pristine TiN(100) against an amorphous HfO2 surface carrying 6.7 OH groups per nm², initial uptake of MoO2Cl2 after the inhibitor acetylacetone (enol) (100 Pa; a full layer wherever it stays), p_precursor = 10 Pa; transition-state theory on rev-vdW-DF2//r²SCAN+rVV10 (no better than guessing on published processes) (remark: this method missed its lab check on sticking probabilities; first steps on ideal surfaces, not a film's selectivity; one patch of a glass that a learned potential made; this approach missed its lab check on selectivity; uptake on HfO2 is rough); log10 of the uptake rate on TiN(100) over that on HfO2 (250 °C): -3.7